Calculated properties

formula  symmetry  functional  result
KLu2NbO6  R3, No. 146  DFT-PBEsol  elastic stiffness c33 174.1 GPa; elastic stiffness c44 48.40 GPa; Poisson's ratio from the Hill-averaged bulk and shear moduli 0.311; longitudinal sound velocity v_l (polycrystalline) 5.310 km/s; transverse elastic wave velocity in the polycrystal 2.782 km/s; Θ_D (elastic) 385.5 K
Na3AuO  Pm-3m, No. 221  WC  direction-averaged hole mass m_h (harmonic mean) 0.583 mₑ; isotropic shear modulus μ (Hill approximation) 26.47 GPa; modulus of elasticity (Hill average) 65.90 GPa; elastic stiffness c11 84.05 GPa; elastic stiffness c12 22.60 GPa